First-principles data

Formula & Space group & System & Method & Remark & Result \\
\hline
BaAl2Se4 & Cccm & - & PBEsol & - & heat of formation -1.28 eV atom⁻¹ \\
La2Cu2O5 & P42/m & substitutional Ba impurity at the La site, 1 out of 8 & WC & doubtful: it includes the strain energy of another functional's geometry & ΔE_sub 2.78 eV \\